compound & symmetry & system & theory & result \\
\hline
Rb6AlSb3 & P21/m & temperature: 300, carriers: electrons, doping: 19 & DFT (r2SCAN) & thermoelectric power factor (PF) anisotropy ratio, best/worst axis, with electron doping optimised for the best axis (AMSET, T = 300 K) 2.6; zT_max (n-type, 300 K, assumed κ$_{lat}$) 0.13; electron deformation potential 1.5 eV; high-frequency dielectric constant used as input to AMSET 6.1 \\
ordered CdSe$_{0.875}$S$_{0.125}$ & F-43m & temperature: 300, carriers: electrons, doping: 19 & DFT (r2SCAN) & thermoelectric power factor (PF) anisotropy ratio, best/worst axis, with electron doping optimised for the best axis (AMSET, T = 300 K) 1.0; zT_max (n-type, 300 K, assumed κ$_{lat}$) 0.13; electron deformation potential 3.9 eV; high-frequency dielectric constant used as input to AMSET 6.4; zero-frequency dielectric constant ε(0) given to AMSET 10.0; effective polar-optical-phonon (POP) energy 26 meV \\
Sr$_2$La$_2$O$_5$ & Cmce & temperature: 300, carriers: electrons, doping: 19 & DFT (r2SCAN) & thermoelectric power factor (PF) anisotropy ratio, best/worst axis, with electron doping optimised for the best axis (AMSET, T = 300 K) 5.0; zT_max (n-type, 300 K, assumed κ$_{lat}$) 0.14; electron deformation potential 1.8 eV; high-frequency dielectric constant used as input to AMSET 4.2; zero-frequency dielectric constant ε(0) given to AMSET 30.1; effective polar-optical-phonon (POP) energy 56 meV \\